DFT results

formula; symmetry; functional; calculated band gap [eV]
cubic CsVCl₆; F-43m, no. 216; HSE06; 2.16
monoclinic Zr₃TaC₂; C2/m, no. 12; OFR2; 0.00